Simulation summary

HSE06 run on cubic CdMg3Te4 [P-43m], Sb substitutional on Te, alloy with ordered site occupancies (remark: not checked against measurements) finished: zero-phonon line for electron capture in charge state 0 = 1.83 eV, lattice relaxation energy for electron capture by the 0 charge state = 0.43 eV, average vibrational quantum for electron capture by a centre of charge 0 = 25 meV, lower bound on the electron–phonon coupling strength (Huang–Rhys S) for electron capture at defect charge 0 = 17.4, classical CC-diagram barrier to nonradiative electron trapping by a defect of charge 0 = 1.15 eV, emission maximum assuming radiative electron capture by a center of charge 0 = 1.41 eV